r²SCAN run on CuAgP4 in Pc finished: shear modulus = 47.2 GPa, Young's modulus = 120 GPa
r²SCAN+U run on maricite-type sodium iron phosphate finished: shear modulus = 47 GPa, Young's modulus = 120 GPa
r²SCAN run on ordered Ta0.5Nb0.5C in P6_3/mmc, hexagonal finished: shear modulus = 221 GPa, Young's modulus = 541 GPa
r²SCAN run on NaSb3Te2 in P-3m1 finished: shear modulus = 24 GPa, Young's modulus = 59 GPa